{"compound": "FeGaAlSe4", "space_group": "I-4, no. 82", "method": "r2SCAN meta-GGA", "largest atomic moment [μB]": 3.35, "magnetisation [T]": 0.00, "lead of parallel spins over the best other order [meV per magnetic atom]": -9}
{"compound": "Ca4BiI5", "space_group": "C2/m", "system": "interstitial H", "method": "the study of a defect (r2SCAN+rVV10, against HSE06's band edges)", "defect's formation energy in mid-gap, under the growth that favours it [eV]": 1.24, "formation energy of interstitial H⁺ at the valence-band top [eV]": 0.92}
{"compound": "CaSnF6", "space_group": "P2_1/c, no. 14", "method": "rev-vdW-DF2", "volume [Å³/atom]": 17.0}
{"compound": "platinum digermanide", "space_group": "Fm-3m, no. 225", "method": "r2SCAN, from the Fermi surface", "mean plasma frequency [eV]": 6.27}
{"compound": "mercury(II) metavanadate", "space_group": "C2/m, no. 12", "method": "r2SCAN+rVV10", "density [g/cm³]": 6.11, "energy above competing phases [meV/atom]": 6, "cohesive energy [eV/atom]": 5.17}
{"compound": "SbO(AsO4)", "space_group": "P4/n", "method": "r2SCAN+rVV10", "bulk modulus [GPa]": 118}
{"compound": "MoZn4In8Sn3Sb16", "space_group": "P-4m2, no. 115", "system": "(001) face", "method": "r2SCAN+rVV10", "surface energy [J/m2]": 0.88}
{"compound": "cadmium germanium nitride", "space_group": "I-42d, no. 122", "system": "(101) face", "method": "r2SCAN meta-GGA", "remark": "may be polar", "surface energy [J/m2]": 2.06}
{"compound": "magnesium dichromate", "space_group": "R-3m, no. 166", "method": "NEVPT2", "energy of Ni²⁺'s ³T2 band [eV]": 1.15, "energy of Ni²⁺'s ³T1(F) band [eV]": 1.94, "energy of Ni²⁺'s ³T1(P) band [eV]": 3.54}
{"compound": "V9TlSn7Sb4", "space_group": "P6/mmm, no. 191", "method": "a learned potential, on a structure that the potential relaxed and DFT didn't", "volume by a learned potential, on a structure that it relaxed and DFT didn't [Å³ per atom]": 21.64, "formation energy by a learned potential, on a structure that it relaxed and DFT didn't [eV per atom]": -0.137, "energy above rivals by a learned potential, on a structure that it relaxed and DFT didn't [meV per atom]": 63}
{"compound": "Mo9Zn7Al20", "space_group": "C2/m, no. 12", "system": "(023) face", "method": "r2SCAN meta-GGA", "surface energy [J/m2]": 1.79}
{"compound": "Lu3As5O12", "space_group": "R3, no. 146", "system": "(11-20) face, another cut", "method": "r2SCAN meta-GGA", "remark": "may be polar", "surface energy [J/m2]": 0.84}
{"compound": "calcium cyanamide", "space_group": "R-3m, no. 166", "method": "r2SCAN meta-GGA", "density [g/cm³]": 2.30, "energy above competing phases [meV/atom]": -453, "cohesive energy [eV/atom]": 5.84, "measured": "density = 2.29 g/cm³ (trigonal, 293 K)"}
{"compound": "Na8SrZnW2N8", "space_group": "C2, no. 5", "system": "(001) face", "method": "r2SCAN meta-GGA", "surface energy [J/m2]": 0.90}
{"compound": "BeAl2C2", "space_group": "P-4m2, no. 115", "method": "r2SCAN meta-GGA", "net magnetic moment [μB/atom]": 0.00}
{"compound": "BaHfP2", "space_group": "R-3m, no. 166", "method": "HSE06 hybrid DFT", "calculated band gap [eV]": 0.00}